Simulation summary

When the CaSnO$_3$–KTaO$_3$ heterointerface on a (001) PrScO$_3$ substrate is calculated with a dielectric-dependent hybrid + SOC (remark: this method failed a lab check: barrier for electrons), the band offset CBM(second layer) − CBM(first layer) is -0.284 eV.
When the SiGe (93.75% Ge)–Si heterointerface on a (110) Si substrate is calculated with HSE06 + SOC, the band offset CBM(second layer) − CBM(first layer) is -0.139 eV, the band offset VBM(first layer) − VBM(second layer) is 1.00 eV, the computed energy gap of the first layer is 0.257 eV and the computed energy gap of the second layer is 1.12 eV.
When the monoclinic CuAl(11$\bar{2}$)/SiO$_2$(100) [I$\bar{4}$2d] interface is calculated with r2SCAN+rVV10 with HSE06 band edges (remark: this method failed a lab check: a barrier's change between two metals on one substrate), the n-type barrier height is 3.06 eV and the p-type barrier height is 4.77 eV.
When the orthorhombic Y$_3$Ge$_4$(001)/orthorhombic BaTiO$_3$(010) interface is calculated with r2SCAN+rVV10 (remark: this method failed a lab check: work of separation), the work of interfacial separation is 1.71 J m-2.